Simulation summary

* solid Cu(C7H11N2)(C5H12Si) (C7H11N2 has SMILES CC([NH-])=CC1=NCCC1, C5H12Si has SMILES C=C[Si](C)(C)C), molecular crystal, sp. gr. P21/c, Z(primitive) = 4: r2SCAN+rVV10//rev-vdW-DF2 (remark: the same calculation in rev-vdW-DF2 missed its lab check on differences between like compounds; melting and decomposition are ignored) base-10 logarithm of the vapor pressure in Pa at 25 °C -2.0, base-10 logarithm of the vapor pressure in Pa at 50 °C -0.5, base-10 logarithm of the vapor pressure in Pa at 100 °C 1.9, base-10 logarithm of the vapor pressure in Pa at 150 °C 3.7, solid–vapour equilibrium temperature at 1 Torr 378 K
* solid-state Ga(CH5N)H3 whose CH5N unit is written CN in SMILES, molecular crystal, sp. gr. C2/c, Z(primitive) = 4: rev-vdW-DF2 (remark: this method missed its lab check on differences between like compounds; melting and decomposition are ignored; this method overstates metal-organics' vapor pressures, on average over tenfold; this functional's sublimation energies depend on the pseudopotentials) base-10 logarithm of the vapor pressure in Pa at 0 °C 0.4, base-10 logarithm of the vapor pressure in Pa at 25 °C 1.6, base-10 logarithm of the vapor pressure in Pa at 50 °C 2.6, base-10 logarithm of the vapor pressure in Pa at 100 °C 4.2, solid–vapour equilibrium temperature at 1 Torr 311 K
* Mo(C5H5)(CO)3H crystal, molecular crystal, sp. gr. P21/c, Z(primitive) = 4: PBE0-D4//rev-vdW-DF2 (remark: the same calculation in rev-vdW-DF2 missed its lab check on differences between like compounds; melting and decomposition are ignored; this method overstates metal-organics' vapor pressures, on average over tenfold) base-10 logarithm of the vapor pressure in Pa at 0 °C 0.9, base-10 logarithm of the vapor pressure in Pa at 25 °C 2.1, base-10 logarithm of the vapor pressure in Pa at 50 °C 3.1, base-10 logarithm of the vapor pressure in Pa at 100 °C 4.8, solid–vapour equilibrium temperature at 1 Torr 298 K
* solid Si2H6O (SMILES [SiH3]O[SiH3]), molecular crystal, P212121, Z = 4 (primitive cell): rev-vdW-DF2 (remark: this method missed its lab check on differences between like compounds; melting and decomposition are ignored; this functional's sublimation energies depend on the pseudopotentials) base-10 logarithm of the vapor pressure in Pa at -150 °C -3.6, base-10 logarithm of the vapor pressure in Pa at -100 °C 1.7, base-10 logarithm of the vapor pressure in Pa at -50 °C 4.5, base-10 logarithm of the vapor pressure in Pa at 25 °C 7.0, solid–vapour equilibrium temperature at 1 Torr 179 K
* solid Hf(C5H5)2Cl2, molecular crystal, space group P-1, 4 formula units per primitive cell, hypothetical packing copied from the Zr analogue: r2SCAN-D4//rev-vdW-DF2 (remark: the same calculation in rev-vdW-DF2 missed its lab check on differences between like compounds; melting and decomposition are ignored; this method overstates metal-organics' vapor pressures, on average over tenfold) base-10 logarithm of the vapor pressure in Pa at 25 °C -0.4, base-10 logarithm of the vapor pressure in Pa at 100 °C 2.8, base-10 logarithm of the vapor pressure in Pa at 150 °C 4.3, base-10 logarithm of the vapor pressure in Pa at 200 °C 5.5, solid–vapour equilibrium temperature at 1 Torr 354 K
* solid Cu(C13H25N2)(C8H18Si2) (C13H25N2 has SMILES CC(=CC(C)=NCC(C)C)[N-]CC(C)C, C8H18Si2 has SMILES C[Si](C)(C)C#C[Si](C)(C)C), molecular crystal, sp. gr. P-1, Z(primitive) = 2: rev-vdW-DF2 (remark: this method missed its lab check on differences between like compounds; melting and decomposition are ignored; this method overstates metal-organics' vapor pressures, on average over tenfold; a very soft mode may overstate the entropy and pressure; this functional's sublimation energies depend on the pseudopotentials) base-10 logarithm of the vapor pressure in Pa at 25 °C -5.5, base-10 logarithm of the vapor pressure in Pa at 100 °C -0.6, base-10 logarithm of the vapor pressure in Pa at 150 °C 1.8, base-10 logarithm of the vapor pressure in Pa at 200 °C 3.6, solid–vapour equilibrium temperature at 1 Torr 432 K
* solid Al3(NMe2)3H6, molecular crystal, sp. gr. P21/c, Z(primitive) = 4: r2SCAN-D4//rev-vdW-DF2 (remark: the same calculation in rev-vdW-DF2 missed its lab check on differences between like compounds; melting and decomposition are ignored; this method overstates metal-organics' vapor pressures, on average over tenfold) base-10 logarithm of the vapor pressure in Pa at 25 °C -0.7, base-10 logarithm of the vapor pressure in Pa at 100 °C 2.4, base-10 logarithm of the vapor pressure in Pa at 150 °C 3.8, base-10 logarithm of the vapor pressure in Pa at 200 °C 5.0, solid–vapour equilibrium temperature at 1 Torr 365 K
* solid Al(C3H9As)Br3 (C3H9As has SMILES C[As](C)C), molecular crystal, space group P21/m, 2 formula units per primitive cell, hypothetical packing copied from the Ga analogue: PBE0-D4//rev-vdW-DF2 (remark: the same calculation in rev-vdW-DF2 missed its lab check on differences between like compounds; melting and decomposition are ignored; this method overstates metal-organics' vapor pressures, on average over tenfold) base-10 logarithm of the vapor pressure in Pa at 25 °C -2.4, base-10 logarithm of the vapor pressure in Pa at 75 °C 0.2, base-10 logarithm of the vapor pressure in Pa at 125 °C 2.1, base-10 logarithm of the vapor pressure in Pa at 175 °C 3.6, solid–vapour equilibrium temperature at 1 Torr 400 K
* solid B3N3H6 (SMILES B1NBNBN1), molecular crystal, space group P43212, 4 formula units per primitive cell: PBE0-D4//rev-vdW-DF2 (remark: the same calculation in rev-vdW-DF2 missed its lab check on differences between like compounds; melting and decomposition are ignored) base-10 logarithm of the vapor pressure in Pa at -100 °C -0.3, base-10 logarithm of the vapor pressure in Pa at -50 °C 2.8, base-10 logarithm of the vapor pressure in Pa at 0 °C 4.7, base-10 logarithm of the vapor pressure in Pa at 25 °C 5.5, solid–vapour equilibrium temperature at 1 Torr 210 K
* solid Ga(NMe3)H3, molecular crystal, space group R3: PBE0-D4//rev-vdW-DF2 (remark: the same calculation in rev-vdW-DF2 missed its lab check on differences between like compounds; melting and decomposition are ignored; this method overstates metal-organics' vapor pressures, on average over tenfold) base-10 logarithm of the vapor pressure in Pa at -50 °C -1.1, base-10 logarithm of the vapor pressure in Pa at 0 °C 1.6, base-10 logarithm of the vapor pressure in Pa at 25 °C 2.6, base-10 logarithm of the vapor pressure in Pa at 50 °C 3.5, solid–vapour equilibrium temperature at 1 Torr 285 K
* solid C12H28O4Si (SMILES CC(C)O[Si](OC(C)C)(OC(C)C)OC(C)C), molecular crystal, sp. gr. I41/a, Z(primitive) = 2: r2SCAN-D4//rev-vdW-DF2 (remark: the same calculation in rev-vdW-DF2 missed its lab check on differences between like compounds; melting and decomposition are ignored) base-10 logarithm of the vapor pressure in Pa at 0 °C 1.5, base-10 logarithm of the vapor pressure in Pa at 25 °C 3.0, base-10 logarithm of the vapor pressure in Pa at 50 °C 4.2, base-10 logarithm of the vapor pressure in Pa at 100 °C 6.2, solid–vapour equilibrium temperature at 1 Torr 283 K
* solid Mo(C5H12N2S)(CO)5 (C5H12N2S has SMILES CN(C)C(=S)N(C)C), molecular crystal, sp. gr. P21/c, Z(primitive) = 4: rev-vdW-DF2 (remark: this method missed its lab check on differences between like compounds; melting and decomposition are ignored; this method overstates metal-organics' vapor pressures, on average over tenfold; this functional's sublimation energies depend on the pseudopotentials) base-10 logarithm of the vapor pressure in Pa at 25 °C -3.5, base-10 logarithm of the vapor pressure in Pa at 75 °C -0.3, base-10 logarithm of the vapor pressure in Pa at 125 °C 2.0, base-10 logarithm of the vapor pressure in Pa at 175 °C 3.8, solid–vapour equilibrium temperature at 1 Torr 401 K
* solid Al2(C5H12N2)(Me)4, molecular crystal, sp. gr. P2/c, Z(primitive) = 2: r2SCAN-D4//rev-vdW-DF2 (remark: the same calculation in rev-vdW-DF2 missed its lab check on differences between like compounds; melting and decomposition are ignored; this method overstates metal-organics' vapor pressures, on average over tenfold) base-10 logarithm of the vapor pressure in Pa at 25 °C -0.5, base-10 logarithm of the vapor pressure in Pa at 50 °C 0.8, base-10 logarithm of the vapor pressure in Pa at 100 °C 2.9, base-10 logarithm of the vapor pressure in Pa at 150 °C 4.4, solid–vapour equilibrium temperature at 1 Torr 353 K
* solid Al2(NEt2)2(tBu)2Cl2, hypothetical P-1 molecular crystal with the packing of its Ga counterpart, primitive cell with Z = 1: rev-vdW-DF2 (remark: this method missed its lab check on differences between like compounds; melting and decomposition are ignored; this method overstates metal-organics' vapor pressures, on average over tenfold; this functional's sublimation energies depend on the pseudopotentials) base-10 logarithm of the vapor pressure in Pa at 25 °C -6.6, base-10 logarithm of the vapor pressure in Pa at 150 °C 0.4, base-10 logarithm of the vapor pressure in Pa at 200 °C 2.2, base-10 logarithm of the vapor pressure in Pa at 250 °C 3.6, solid–vapour equilibrium temperature at 1 Torr 472 K
* solid Sb2Cl10 (SMILES [Cl][Sb-]1([Cl])([Cl])([Cl])[Cl+][Sb-]([Cl])([Cl])([Cl])([Cl])[Cl+]1), molecular crystal, sp. gr. P21/c, Z(primitive) = 4: r2SCAN+rVV10//rev-vdW-DF2 (remark: the same calculation in rev-vdW-DF2 missed its lab check on differences between like compounds; melting and decomposition are ignored) base-10 logarithm of the vapor pressure in Pa at -25 °C -0.7, base-10 logarithm of the vapor pressure in Pa at 25 °C 1.9, base-10 logarithm of the vapor pressure in Pa at 75 °C 3.8, solid–vapour equilibrium temperature at 1 Torr 302 K